Computed values

PBEsol on HSE06 geometries run on GaN, Ru dopant on a Ga site, charge -1, spin 2, about Cs symmetry, nucleus: Ru with 4 N at 2.13 to 2.16 Å, part of the defect and with the most spin (remark: not checked against measurements; the ground state is unsure) finished: quadrupole coupling eQVzz/h of ¹⁰¹Ru = 217 MHz
PBEsol on HSE06 geometries run on rutile (TiO₂), Ru dopant on a Ti site, charge 0, spin 1, about D2h symmetry, nucleus: Ru with 6 O at 1.94 to 2.00 Å, part of the defect and with the most spin (remark: not checked against measurements) finished: quadrupole coupling eQVzz/h of ¹⁰¹Ru = 115 MHz